{"formula": "tetragonal NiAgCu2", "sg": "P4/mmm, tetragonal", "case": "Al atom occupying a Ni lattice site, 1 out of 8", "xc": "DFT (PBEsol)", "substitution energy [eV]": -1.3}
{"formula": "triclinic Zr4CN3", "sg": "P-1, triclinic", "case": "P atom occupying a C lattice site, 1 out of 4", "xc": "PET-OMAD-S (machine-learned potential)", "substitution energy [eV]": 1.1}
{"formula": "Mg2OS", "sg": "Pmmn", "case": "P substituting for S, 1 in 8", "xc": "DFT (LDA)", "remark": "doubtful: it includes the strain energy of another functional's geometry", "substitution energy [eV]": 3.4}
{"formula": "trigonal ordered Sr0.5Ca0.5Si2", "sg": "P-3m1, trigonal", "case": "Sc atom occupying a Ca lattice site, 1 out of 4", "xc": "DFT (r2SCAN)", "substitution energy [eV]": 0.5}
{"formula": "Ni2AuGa", "sg": "P4/mmm", "case": "Ge substituting for Ga, 1 in 8", "xc": "DFT (r2SCAN)", "substitution energy [eV]": 0.5}
{"formula": "rock-salt HfN", "sg": "Fm-3m, cubic", "case": "Au atom occupying a Hf lattice site, 1 out of 27", "xc": "r2SCAN+SOC", "remark": "doubtful: it includes the strain energy of another functional's geometry", "substitution energy [eV]": 6.0}
{"formula": "trigonal Y3AuAl3Ge2", "sg": "P31m, trigonal", "case": "Hf atom occupying an Y lattice site, 1 out of 9", "xc": "PET-OMAD-S (machine-learned potential)", "substitution energy [eV]": 1.1}
{"formula": "rhombohedral Mg3VRh4", "sg": "R-3m, rhombohedral", "case": "Cu atom occupying a Rh lattice site (next to 7 Mg, 6 Rh and 1 V), 1 out of 16", "xc": "hybrid DFT (HSE06)", "substitution energy [eV]": 1.3}
{"formula": "Sn3GeSi2N8", "sg": "R3m", "case": "As substituting for N (next to 2 Si and 2 Sn), 1 in 16", "xc": "r2SCAN+rVV10", "substitution energy [eV]": 3.4}
{"formula": "trigonal AgCuAl2", "sg": "P3m1, trigonal", "case": "Zn atom occupying an Al lattice site (next to 3 Ag and 9 Al), 1 out of 18", "xc": "DFT (PBEsol)", "substitution energy [eV]": 0.1}
{"formula": "Ti3Pt", "sg": "Pm-3n", "case": "Al substituting for Ti, 1 in 24", "xc": "PET-OMAD-S (machine-learned potential)", "substitution energy [eV]": -0.1}
{"formula": "NbMoRuC", "sg": "P-6m2", "case": "V substituting for Nb, 1 in 8", "xc": "DFT (r2SCAN)", "substitution energy [eV]": -0.2}
{"formula": "tetragonal NbAu2", "sg": "I4/mmm, tetragonal", "case": "Zr atom occupying a Nb lattice site, 1 out of 9", "xc": "vdW-DF2", "remark": "doubtful: it includes the strain energy of another functional's geometry", "substitution energy [eV]": -1.2}
{"formula": "tetragonal RhGa4Al", "sg": "I4/mcm, tetragonal", "case": "Sn atom occupying an Al lattice site, 1 out of 4", "xc": "optB88-vdW", "remark": "doubtful: it includes the strain energy of another functional's geometry", "substitution energy [eV]": 1.1}
{"formula": "Ag4CdGe2S7", "sg": "Cc", "case": "Bi substituting for Ge (site 1 of 2), 1 in 4", "xc": "DFT (LDA)", "remark": "doubtful: it includes the strain energy of another functional's geometry", "substitution energy [eV]": 1.4}
{"formula": "rhombohedral LaAu4ZnAl2", "sg": "R-3m, rhombohedral", "case": "Ga atom occupying a Zn lattice site, 1 out of 4", "xc": "MACE-MPA-0 (machine-learned potential)", "substitution energy [eV]": 0.2}
{"formula": "orthorhombic Mg2NiGa8", "sg": "Cmmm, orthorhombic", "case": "Pb atom occupying a Ga lattice site (site 2 of 3), 1 out of 24", "xc": "DFT (PBEsol)", "substitution energy [eV]": 0.7}
{"formula": "CaC2-type YC2", "case": "Mo atom occupying an Y lattice site, 1 out of 16", "xc": "hybrid DFT (HSE06)", "substitution energy [eV]": 3.9}
{"formula": "hcp Co", "sg": "P63/mmc, hexagonal", "case": "substitutional Ca, 1 out of 36", "xc": "DFT (r2SCAN)", "substitution energy [eV]": 3.2}
{"formula": "monoclinic Zn7S4Se3", "sg": "Cm, monoclinic", "case": "Al atom occupying a Zn lattice site (site 4 of 7), 1 out of 14", "xc": "DFT (r2SCAN)", "remark": "doubtful: the cell, or its vacuum, may be too small for this result", "substitution energy [eV]": 1.4}
{"formula": "tetragonal Rb2VCl5Br", "sg": "I4mm, tetragonal", "case": "Ta atom occupying a vanadium lattice site, 1 out of 4", "xc": "DFT (PBEsol)", "substitution energy [eV]": -1.6}
{"formula": "Na4MoN2O2", "sg": "P-1", "case": "Cl substituting for O (4-fold site), 1 in 8", "xc": "DFT (r2SCAN)", "substitution energy [eV]": 2.5}
{"formula": "YMnGe", "sg": "Pnma", "case": "Fe substituting for Mn, 1 in 8", "xc": "DFT (PBEsol)", "substitution energy [eV]": 0.0}
{"formula": "orthorhombic Cu4In3Sn", "sg": "Pmm2, orthorhombic", "case": "Ga atom occupying an In lattice site (site 2 of 3), 1 out of 12", "xc": "PET-OMAD-S (machine-learned potential)", "substitution energy [eV]": 0.0}
{"formula": "rhombohedral YCu3Se3", "sg": "R-3, rhombohedral", "case": "Zn atom occupying a Cu lattice site, 1 out of 12", "xc": "DFT (PBEsol)", "substitution energy [eV]": 0.9}
{"formula": "antiperovskite Mn4N", "case": "In atom occupying a Mn lattice site (12-fold site), 1 out of 32", "xc": "hybrid DFT (HSE06)", "substitution energy [eV]": -1.0}
{"formula": "rhombohedral Ge3Te4", "sg": "R-3m, rhombohedral", "case": "Co atom occupying a Ge lattice site (site 1 of 2), 1 out of 12", "xc": "hybrid DFT (HSE06)", "remark": "doubtful: it includes the strain energy of another functional's geometry", "substitution energy [eV]": -0.9}
{"formula": "2H-BaNiO3", "sg": "P63/mmc", "case": "Ge substituting for O, 1 in 18", "xc": "r2SCAN+rVV10", "substitution energy [eV]": 3.2}
{"formula": "chalcopyrite CuAlTe2", "case": "Sn atom occupying a Cu lattice site, 1 out of 10", "xc": "OFR2", "remark": "doubtful: it includes the strain energy of another functional's geometry", "substitution energy [eV]": 2.5}
{"formula": "epsilon-Fe5Al8", "case": "Sb atom occupying an Al lattice site (12-fold site), 1 out of 16", "xc": "DFT (PBEsol)", "substitution energy [eV]": 1.9}
{"formula": "tetragonal CoPdSi", "sg": "P4/nmm, tetragonal", "case": "Al atom occupying a Si lattice site, 1 out of 8", "xc": "r2SCAN+rVV10", "substitution energy [eV]": 0.4}
{"formula": "tetragonal Ti3Ru8Al5", "sg": "I4mm, tetragonal", "case": "Zn atom occupying an Al lattice site (site 1 of 5), 1 out of 10", "xc": "PET-OMAD-S (machine-learned potential)", "substitution energy [eV]": 1.7}